r²SCAN+rVV10 predicts that Co(MeCp)2 adsorbed on hydroxylated α-Al2O3(0001), with 15.3 bridging OH per nm² (0.73 intact molecules per nm²) has a net atoms-in-molecules (Bader) charge on the adsorbate of 0.00 e, a vacuum energy level shift on adsorption of 0.05 eV and an absolute Hirshfeld spin moment of the adsorbate of 1.01 μ_B. r²SCAN+rVV10 gives the removal of one surface atom as Ti(g) on rearranged form of bare C54-TiSi2(001), after adsorbing 0.6 H per nm² (1.57 nm² supercell) (remark: not checked against measurements; an upper bound) an energy of removal at the most favourable site found, using surface ligands where any are needed of 6.91 eV. r2SCAN predicts that Ge migration by the vacancy mechanism in C (Fd-3m) (path: the lowest for long-range travel, on C's site, paired with a vacancy of C, charge -2) has an Em of 8.19 eV. ωB97M-V/SMD//B3LYP-D4 predicts that peracetic acid (PAA) oxidation of the Si–Si bond of the Si model cluster Si(SiH3)2(OH)–SiH3 in aqueous solution (extra explicit H2O: 3, etchant: 1 M, path: alternative to the lowest found, mechanism: one-step oxidation) (remark: this method missed its lab check) has a Gibbs free energy barrier at 25 °C (largest rise from the reactants or any preceding minimum) of 98.1 kJ/mol. r²SCAN on r²SCAN+rVV10 geometries gives a surface Si atom (bonded to 4 O; 2.9 Å below the surface's top heavy atom; one of 4 alike) of α-cristobalite SiO2(101) with 4.9 F per nm² a net Bader charge of the silicon atom in the ground state of 3.24 e and a q_Bader(Si) with the core hole (hole charge included) of 3.52 e. a collision-limit estimate on PBE0-D3(BJ) gives the gas-phase reaction GaMe2Cl → GaMeCl + Me (remark: not checked against measurements) an upper limit of log10 k∞ (k∞ in s⁻¹) at 200 °C of -15.2, an upper limit of log10 k∞ (k∞ in s⁻¹) at 300 °C of -9.4 and an upper limit of log10 k∞ (k∞ in s⁻¹) at 400 °C of -5.3. rev-vdW-DF2 gives the formation of Mo(NH)Br* and HBr* from Mo(NH)Br2* and H* on the (001) facet of β-Mo2N terminated by both molybdenum and nitrogen (remark: this method missed its lab check; close to its periodic image, so may depend on the cell's size; probably too high; no saddle, and the path may rise further) a barrier along the proposed path, relative to the separately adsorbed reactants of 2.17 eV. one-shot HSE06 on r²SCAN+rVV10 orbitals and geometries gives a vacuum-separated HfO2 (110) slab containing 8 cation planes and constructed from the non-centrosymmetric orthorhombic structure (space group Pca2_1) (c as the polar axis, 1 surface oxygen exchanged one-for-one for NH on each side per 36 Å² cell) (remark: not checked against measurements; sensitive to the arrangement of H; the k-mesh can miss a band edge) an EA (bulk band edge, mean of both faces) of 0.63 eV. r2SCAN predicts that an O atom (neighbours Ga at 1.82 Å (which has 4 O), In at 2.09 Å (6 O), In at 2.18 Å (5 O); 2.33 Å from the defect) at interstitial H (charge -1; as H on metal; nearest metals Zn at 1.6 Å, In at 1.9 Å, Ga at 2.8 Å, In at 2.9 Å and In at 2.9 Å) in amorphous mixed oxide of indium, gallium and zinc in the atomic proportions 1:2:1 (remark: such values missed their lab check; a learned potential made the glass; usually not the lowest form at this charge) has a nuclear quadrupole coupling constant C_Q of ¹⁷O of 5.43 MHz and an electric field gradient asymmetry parameter of 0.83. LC-ωPBE-D3(BJ)/SMD//B3LYP-D4 gives the aqueous cleavage of the Si-C bond of Si(OH)3-CH2SiH3 (a cluster model of SiC or SiCO) by water (no further explicit waters, etchant at 1 mol/L, an alternative to the lowest path found, dissociative path) (remark: this method missed its lab check) a Gibbs free energy barrier at 25 °C (largest rise from the reactants or any preceding minimum) of 216.7 kJ/mol. optB88-vdW//rev-vdW-DF2 gives N2H4 adsorbed on Ir(111) with a precoverage of 3.9 NH nm⁻² (supercell area of 1.03 nm²) (remark: the same calculation in rev-vdW-DF2 missed its lab check on clean surfaces; the layer has a lower arrangement that the search missed; the search may have missed a lower arrangement of the layer) a surface binding energy of the adsorbate, Eb (negative if bound) of -1.22 eV and a change in E_ads with respect to the pristine surface (positive = less strongly bound) of 0.43 eV. r²SCAN + SOC + Boltzmann transport with a constant mean free path gives CaPd2Ge2 (I4/mmm) (cell and coordinates from the r²SCAN meta-GGA) (remark: the same calculation in r2SCAN missed its lab check) a Hall carrier concentration nH at 295 K (from the magnitude of the mean RH) of 11.0 ×10²² cm⁻³ and a ratio of Hall mobility to mean free path (in nm) at 295 K of 0.507 cm²/(V s). r²SCAN+rVV10 predicts that the reaction [C5H7O2]* + Ru(tmm)(CO)3 → [C5H7O2]Ru(tmm)(CO)2* + CO (Ru(tmm)(CO)3 = tricarbonyl(trimethylenemethane)ruthenium) at a full inhibitor layer of acetylacetone (enol) (bound by Hacac → C5H7O2* + ½ H2; 2.7 per nm²) on bare Co(0001) (1.47 nm² cell) (remark: not checked against measurements; an unconfirmed saddle) has a transition-state level, with the zero of energy at the separated reactants of 1.64 eV and a ΔE‡ (from the adsorbed state) of 2.18 eV. optB88-vdW//rev-vdW-DF2 predicts that the reaction Ni(CO)3* → Ni(CO)2* + CO* on Ni-terminated δ-Ni2Si(100) (axes b < a < c) (remark: this method puts whole depositions too far uphill) has a reaction energy with each species adsorbed separately of -0.18 eV. r²SCAN+rVV10 gives the reaction CH3* + H* → CH4(g) (recombinative desorption) at two neighbouring rebonded atoms at a step's foot (Si-CH3 and Si-H) on otherwise bare Si(001)-2×1 surface with rebonded SB-type steps (4.73 nm² supercell) (remark: a structure isn't fully relaxed; other bonds change too; the steps were kept buckled, though a level form with spins is lower in some methods) a ΔZPE of reaction (to separated products) of -0.02 eV. transition-state theory on ωB97M-V//PBE0-D3(BJ) gives the gas-phase reaction Co(EtCp)2 + NH3 → Co(EtCp)(NH2) + EtCpH (remark: not checked against measurements; a ground state's spin is unsure; the products need a change of spin; the barrier from the reactants' complex may be much higher) a log10(k′/s⁻¹), with k′ the pseudo-first-order rate constant at 100 Pa co-reactant and 200 °C of -13.3, a log10(k′/s⁻¹), with k′ the pseudo-first-order rate constant at 100 Pa co-reactant and 300 °C of -10.6 and a log10(k′/s⁻¹), with k′ the pseudo-first-order rate constant at 100 Pa co-reactant and 400 °C of -8.7.